With PBE+D3(BJ), we obtain for As substituting for Se (site 3 of 3) in WMoSSe3 in P3m1 (under -2% of biaxial strain in the (0001) plane, 1 in 12) a ΔE_sub of 1.52 eV. With LDA, we obtain for a Se dopant on a P site (Se_P) in cubic boron phosphide (1/27 substitution) (remark: doubtful: it includes the strain energy of another functional's geometry) a ΔE_sub of 2.31 eV. With RPBE, we obtain for a Sn dopant on an Al site (Sn_Al) (site 2 of 4) in Al4HfZrC5 (aluminum hafnium zirconium carbide) in Cm, #8 (1/12 substitution) (remark: doubtful: it includes the strain energy of another functional's geometry) a ΔE_sub of 2.25 eV. Calculations on an I dopant on a Te site (I_Te) in CrSiTe3 (chromium silicon telluride) in R-3, #148 (1/18 substitution) with LDA (remark: doubtful: it includes the strain energy of another functional's geometry) yield a ΔE_sub of 0.02 eV. With PBE+D3(BJ), we obtain for a P dopant on a S site (P_S) (site 2 of 3) in LiTi3S6 (lithium titanium sulfide) in P-3m1, #164 (1/18 substitution) a ΔE_sub of 2.05 eV. With SevenNet-0 (machine-learned potential), we obtain for Sb substituting for Si (next to 1 Co and 3 Ni) in Co2NiSi6 in P-3m1 (1 in 24) a ΔE_sub of 0.92 eV. Calculations on a Bi dopant on a Se site (Bi_Se) (next to 3 Ta) in TaMoSe4 (tantalum molybdenum selenide) in P-6m2, #187 (1/16 substitution) with r2SCAN+D3(BJ) yield a ΔE_sub of 2.10 eV. Calculations on an Al dopant on an In site (Al_In) in ordered Sc0.75In0.25N in C2/m, #12 (1/4 substitution) with SCAN (remark: doubtful: it includes the strain energy of another functional's geometry) yield a ΔE_sub of -2.49 eV. With LDA, we obtain for In substituting for Al in Zr2AlN in P63/mmc (1 in 8) (remark: doubtful: it includes the strain energy of another functional's geometry) a ΔE_sub of 0.00 eV. With r2SCAN, we obtain for a Sn dopant on a Ga site (Sn_Ga) in CdInGaSe4 (cadmium indium gallium selenide) in I-4, #82 (1/5 substitution) (remark: doubtful: it includes the strain energy of another functional's geometry) a ΔE_sub of 1.58 eV. Calculations on a C dopant on a N site (C_N) in cubic spinel germanium nitride (1/16 substitution) with PBEsol yield a ΔE_sub of 3.32 eV. Calculations on an As dopant on a S site (As_S) (next to 3 Zr) in ZrMoS4 (zirconium molybdenum sulfide) in P-6m2, #187 (1/16 substitution) with PBE+D3(BJ) yield a ΔE_sub of 2.47 eV. Calculations on a W dopant on a Mo site (W_Mo) in MoNbSe4 (molybdenum niobium selenide) in P-6m2, #187 (1/4 substitution) with SevenNet-l3i5 (machine-learned potential) (remark: doubtful: it includes the strain energy of another functional's geometry) yield a ΔE_sub of 0.34 eV. With PBEsol+D3, we obtain for a Te dopant on a Se site (Te_Se) (next to 1 Hg and 3 Mg) in ordered Hg0.5Mg0.5Se in P63mc, #186 (1/16 substitution) (remark: doubtful: it includes the strain energy of another functional's geometry) a ΔE_sub of 0.84 eV. With MACE-MPA-0 (machine-learned potential), we obtain for a W dopant on a Nb site (W_Nb) in HfTaNbC3 (hafnium tantalum niobium carbide) in I4mm, #107 (1/5 substitution) a ΔE_sub of 1.18 eV. With PBE+D3(BJ), we obtain for an I dopant on a Se site (I_Se) (site 2 of 3) in ordered GaSe0.75S0.25 in P3m1, #156 (1/12 substitution) (remark: doubtful) a ΔE_sub of 1.20 eV. Calculations on a Sb dopant on a Sn site (Sb_Sn) in SnPtS4 (tin platinum sulfide) in P-3m1, #164 (+2% (0001) epitaxial strain, dopant fraction 1/4) with PBE+D3(BJ) yield a ΔE_sub of 1.04 eV. Calculations on a substitutional Co atom (Co_Os) in Os (osmium) in P63/mmc, #194 (1/36 substitution) with RPBE (remark: doubtful: it includes the strain energy of another functional's geometry) yield a ΔE_sub of 0.39 eV. With PBE, we obtain for a Ga dopant on a Sn site (Ga_Sn) in Li2ZnSnS4 (lithium zinc tin sulfide) in I-4, #82 (1/4 substitution) a ΔE_sub of 0.75 eV. With WC, we obtain for a Ge dopant on a Sn site (Ge_Sn) in rutile tin dioxide (1/8 substitution) (remark: doubtful: it includes the strain energy of another functional's geometry) a ΔE_sub of 0.44 eV. Calculations on a Ge dopant on an Al site (Ge_Al) in wurtzite aluminum nitride (1/18 substitution) with PBEsol (remark: doubtful: the cell isn't fully relaxed) yield a ΔE_sub of 4.75 eV. With r2SCAN+rVV10, we obtain for Sb substituting for S (site 1 of 2) in Hg2SSe in P3m1 (1 in 8) (remark: doubtful: it includes the strain energy of another functional's geometry) a ΔE_sub of 1.49 eV. With PBEsol, we obtain for a Bi dopant on a Ge site (Bi_Ge) (next to 1 Ge and 3 Sn) in ordered Sn0.25Ge0.75 in R3m, #160 (1/21 substitution) a ΔE_sub of 0.94 eV. With MACE-MPA-0+D3(BJ) (machine-learned potential), we obtain for Y substituting for Gd in GdB3O6 in C2/c (1 in 4) a ΔE_sub of -0.10 eV.